Calculated properties

| Compound | System | Method | Remark | Result |
|---|---|---|---|---|
| 4H polytype of SiC (P6₃mc) with germanium substituted for 2.78% of its carbon atoms (1.3×10²¹ dopants per cm³) | neutral dopant in a periodic supercell, quasi-cubic site with 4 Si neighbors, undoped r2SCAN lattice parameters, 3m site symmetry, without SOC | TASK on r2SCAN geometries | not checked against measurements; another form is close in energy, and other methods may prefer it | change in CBM energy due to doping, with the host atom cores as reference 0.017 eV; retained spectral weight at the conduction band minimum (CBM) 97 %; atom-projected weight of Ge at the conduction band edge EC 2.1 % |
| 3C-SiC (F-43m) with Ga on 6.25% of the C sites (3.0×10²¹ cm⁻³) | periodic array of neutral dopants, at the undoped r2SCAN lattice, no spin-orbit coupling | HSE06 on r2SCAN geometries | not checked against measurements; its carriers are neither clearly free nor bound | change in CBM energy due to doping, with the host atom cores as reference 0.063 eV; retained spectral weight at the conduction band minimum (CBM) 95 %; atom-projected weight of Ga at the conduction band edge EC 5.7 % |